Simulation summary

Q: What does transition-state theory on ωB97M-V//r2SCAN+rVV10 give for the reaction Si-H* + HfCl4 → Si-HfCl3* + HCl (ligand exchange on a hydrogen-ended surface) on Si0.5Ge0.5 (100) (2x1, H termination, 1 H/dimer atom) (periodic surface cell, 1.22 nm²) (remark: not checked against measurements; one random arrangement of the alloy; the products lie above the transition state)?
A: The log10 of the rate coefficient in s⁻¹ for crossing the barrier out of the adsorbed state at 300 °C is -2.3 and the log10 of the rate coefficient in s⁻¹ for crossing the barrier out of the adsorbed state at 400 °C is 0.0.

Q: What does transition-state theory on HSE06-D3(BJ)//r2SCAN+rVV10 with a ωB97M-V cluster correction give for the reaction AsH2C(CH3)3(g) → AsHC(CH3)3* + H* (dissociative adsorption) at two bonded surface atoms (bare Si and bare Si) on Si(110) with H termination away from the reaction site (periodic surface cell, 1.25 nm²) (remark: r2SCAN+rVV10 missed its lab check on barriers)?
A: The log10 of the rate coefficient in s⁻¹ for crossing the barrier out of the adsorbed state at 400 °C is 7.1, the log10 of the rate coefficient in s⁻¹ for crossing the barrier out of the adsorbed state at 600 °C is 8.5, the log10 of the rate coefficient in s⁻¹ for crossing the barrier out of the adsorbed state at 800 °C is 9.4 and the log10 of the rate coefficient in s⁻¹ for crossing the barrier out of the adsorbed state at 1000 °C is 10.0.

Q: What does transition-state theory on HSE06-D3(BJ)//r2SCAN+rVV10 give for the reaction O-Hf(C5H5)2Cl* + H2O → O-Hf(C5H5)2(OH)* + HCl (co-reactant's ligand exchange; following O-H* + HfCp2Cl2 → O-Hf(C5H5)2Cl* + HCl; the grafted Hf is bonded to one O of the surface) on silanol-terminated SiO2(101) in the α-cristobalite structure, α_OH = 4.9 OH/nm² (single silanols only) (periodic surface cell, 1.63 nm²) (remark: r2SCAN+rVV10 missed its lab check on barriers; a higher saddle may lie on the way; the products lie above the transition state)?
A: The log10 of the rate coefficient in s⁻¹ for crossing the barrier out of the adsorbed state at 300 °C is 3.4 and the log10 of the rate coefficient in s⁻¹ for crossing the barrier out of the adsorbed state at 400 °C is 4.8.

Q: What does transition-state theory on rev-vdW-DF2//r2SCAN+rVV10 give for the etch step (*N)3Si(NH2) + HF(g) + NH3(g) → (*N)2SiF(NH2) + *NH + NH3(g) (HF breaking the Si-N back bond, with NH3 as the proton's relay) on amorphous Si3N4 with NH2 and NH surface densities of 4.3 and 4.3 nm⁻² (Si site, reactant r(Si-N) = 1.72, 1.75, 1.77, 1.77 Å, rupture of the 1.77 Å bond, A_cell = 1.16 nm²) (remark: r2SCAN+rVV10 missed its lab check on barriers; its edge-sharing tetrahedra may be unusually reactive; one patch of a glass that a learned potential made; one site of one small amorphous model; the surface is metastable, as it has a lower form)?
A: The common logarithm of the rate coefficient in s⁻¹ for crossing the barrier from the adsorbed state at 25 °C is -20.6, the common logarithm of the rate coefficient in s⁻¹ for crossing the barrier from the adsorbed state at 250 °C is -7.0 and the common logarithm of the rate coefficient in s⁻¹ for crossing the barrier from the adsorbed state at 600 °C is 0.2.

Q: What does transition-state theory on r2SCAN+rVV10 give for the etch step *AuF2 + *F → AuF3(g) (the Au is an adatom, and takes F from the terrace) on Au(111) with 0.9 F/nm² on the terrace (1.16 nm^2 surface supercell) (remark: not checked against measurements; the products lie above the transition state)?
A: The log10 of the first-order rate constant k (s⁻¹) for crossing the barrier at 25 °C is -2.8, the log10 of the first-order rate constant k (s⁻¹) for crossing the barrier at 250 °C is 3.7 and the log10 of the first-order rate constant k (s⁻¹) for crossing the barrier at 600 °C is 7.1.

Task: estimate the transition-state theory on rev-vdW-DF2//r2SCAN+rVV10 result for the reaction Te (adatom) + As (top layer) → Te (top layer) + As (adatom) (an adatom's exchange into the top layer) on unpassivated clean InAs(110) surface (periodic surface cell, 1.57 nm²) (remark: not checked against measurements; a lower path may exist).
Answer: base-10 logarithm of the barrier-crossing rate constant in s⁻¹ at 400 °C 4.6, base-10 logarithm of the barrier-crossing rate constant in s⁻¹ at 550 °C 6.0 and base-10 logarithm of the barrier-crossing rate constant in s⁻¹ at 700 °C 7.0

Q: What does transition-state theory on rev-vdW-DF2//r2SCAN+rVV10 give for the reaction Cl* + H* → HCl(g) (recombinative desorption) at the two atoms of one dimer (Si-Cl and Si-H) on otherwise clean pseudomorphic Si0.25Ge0.75(001)-2×1 on Si (−3.0% in-plane strain) (periodic surface cell, 2.36 nm²) (remark: r2SCAN+rVV10 missed its lab check on barriers; one random arrangement of the alloy; the products lie above the transition state; the saddle may be that of another motion)?
A: The base-10 logarithm of the barrier-crossing rate constant in s⁻¹ at 300 °C is -5.2, the base-10 logarithm of the barrier-crossing rate constant in s⁻¹ at 400 °C is -2.2 and the base-10 logarithm of the barrier-crossing rate constant in s⁻¹ at 500 °C is 0.0.

Q: What does transition-state theory on HSE06-D3(BJ)//r2SCAN+rVV10 give for the reaction O-H* + O-InMe2* → (O)2InMe* + CH4 (later ligand exchange; following O-H* + InMe3 → O-InMe2* + CH4; the grafted In is bonded to one O and one OH of the surface) on hydroxylated rutile SnO2(110) with 4.7 terminal OH and 4.7 μ-OH per nm² (periodic surface cell, 1.29 nm²) (remark: r2SCAN+rVV10 missed its lab check on barriers; sensitive to the slab's thickness)?
A: The base-10 logarithm of the barrier-crossing rate constant in s⁻¹ at 100 °C is -2.1, the base-10 logarithm of the barrier-crossing rate constant in s⁻¹ at 200 °C is 1.2, the base-10 logarithm of the barrier-crossing rate constant in s⁻¹ at 300 °C is 3.3 and the base-10 logarithm of the barrier-crossing rate constant in s⁻¹ at 400 °C is 4.8.